1. ordered SnS0.5Se0.5 [R-3m]: PET-OMAD-S (machine-learned potential) (remark: without LO-TO splitting) highest-frequency Γ mode without LO–TO splitting 173 cm-1
2. Al4PN3 [P-43m]: HSEsol (remark: doubtful: the step to a band edge, which was taken from another method's bands, may not hold here) theoretical minimum direct band gap 0.592 eV
3. AlF3 [R-3c], on the lattice of RhF3: revPBE theoretical minimum direct band gap 7.027 eV [measured: unstrained AlF3 (R-3c): band gap 11.0 eV (approximate value)]
4. YAlO3 [R32], +1.2% uniaxial strain along [1-100]: WC (remark: doubtful) hole effective mass (harmonic mean over directions) 1.679 mₑ